First-principles data

I4/mcm AgAuF4(100) on Fm-3m MgSe(100) was studied in r2SCAN+rVV10 with HSE06 band edges, where its VBO (AgAuF$_4$ relative to MgSe) equals -1.03 eV and its CBO (AgAuF$_4$ relative to MgSe) equals -1.27 eV.